First-principles data

Calculations on one impact of a neutral 25 eV F atom on fluorinated monoclinic HfO2(-111), with 18.3 F per nm² (incident along the normal, on a line that passes 1.14 Å from F 1.0 Å above the top and 1.30 Å from Hf 0.5 Å below the top, slab at 0 K, depths below the host's highest atom, negative above it) with r2SCAN molecular dynamics (remark: one trajectory, not a mean) yield a change in potential energy ΔU at t = 26.7 fs of 7.48 eV, a change in potential energy ΔU at t = 32.2 fs of 7.96 eV, a change in potential energy ΔU at t = 39.6 fs of 11.55 eV, a change in potential energy ΔU at t = 93.7 fs of 14.77 eV, a change in potential energy ΔU at t = 177.8 fs of 10.37 eV and a change in potential energy ΔU at t = 239.6 fs of 9.60 eV.
With r2SCAN+rVV10 on rev-vdW-DF2 geometries, we obtain for an ordered monolayer of the thiol C6H6S (R-SH → RS* + H*, R = phenyl, H* on a surface anion) on clean TiO$_2$ anatase (101) (3.45 molecules/nm², 2 per cell) (remark: this kind of calculation missed its lab check; such changes were mostly too negative) a work function change upon coating (vacuum level shift, no band bending) of -0.38 eV.
With HSE, we obtain for w-AlN:Y with Y at 8.33% of cation sites, filling adjacent (0001) cation layers successively (relaxed lattice, Al$_{44}$Y$_4$N$_{48}$ simulation cell) a longitudinal bulk acoustic wave velocity along the c axis, open circuit of 10.09 km/s.
With r2SCAN + Boltzmann transport with a constant mean free path, we obtain for TlAuLi$_2$ in F$\bar{4}$3m (relaxed using the r2SCAN functional) (remark: this method missed its lab check; the lattice has imaginary phonons at 295 K in one or more functionals) a Hall carrier density at 295 K from the absolute value of the average Hall coefficient of 10.5 ×10²² cm⁻³ and a Hall mobility per nanometre of carrier mean free path (T = 295 K) of 0.560 cm2/V·s.
Calculations on a vacancy of O in rutile GeO2 in P42/mnm (charge +1, spin 1/2, about C2v symmetry, nucleus: O with 3 Ge at 1.88 to 1.90 Å, 1.9 Å from the atom with the most spin, mean of 4 alike) with HSE (remark: this charge is never the stable one) yield a ¹⁷O A-tensor eigenvalue of smallest magnitude of -39.5 MHz, a ¹⁷O principal hyperfine coupling constant (middle by magnitude) of -39.8 MHz, a largest-magnitude principal value of the ¹⁷O hyperfine tensor of -54.5 MHz and a core contribution to the ¹⁷O Fermi contact term of 3.18 MHz.
With HSE, we obtain for a Si dangling bond (backed by two Si and one O) with B in place of the Si near the interface of Al2O3 on Si(001) (0.6 Å from the bottom Al$_2$O$_3$/Si(001) interface (interface 2), on the Si side) (remark: one site in one model) a net spin moment, q = -2 of 0.00 μ_B, a shortest interatomic distance from the B atom to a bonded neighbour, Si, charge state -2 of 1.964 Å, an IAO charge on the boron atom (q = -2) of -0.56 e and a maximum Hirshfeld spin moment on a single atom (B), charge state -2 of -0.15 μ_B.
Calculations on a C atom (in C4H8O; bonded to H, O and C, and to O of the surface) of reacted butanal (inserted into a surface Si-O bond) on amorphous SiO2 with 4.1 F per nm² (coverage 0.69 per nm²) with PBEsol ΔSCF on r2SCAN+rVV10 geometries (remark: not checked against measurements; one small patch, and a learned potential made the glass; the surface is metastable, as it has a lower form; other products may be lower) yield a core-level C 1s binding-energy shift (relative to C bonded to H, O and C in gaseous butanal) of 0.51 eV.
With transition-state theory on r2SCAN+rVV10, we obtain for the reaction SiMe3(NEt2) → C7H18NSi* + H* (by C-H scission; SiMe3(NEt2) = (diethylamino)trimethylsilane) on bare Cu(111) (0.88 nm² cell, gas at 10 Pa) (remark: this method missed its lab check on sticking probabilities) an Arrhenius activation energy of the surface reaction starting from the adsorbed state at 250 °C of 0.54 eV, a log10 of the prefactor of the reaction from the adsorbed state in s⁻¹ at 250 °C of 12.7, a log k (base 10, k in s⁻¹) for the surface reaction from the adsorbed state at 250 °C of 7.5, a log k$_b$ (base 10, backward reaction, s⁻¹) at 250 °C of 12.4 and a log10 of the reactive sticking probability at 250 °C of -2.0.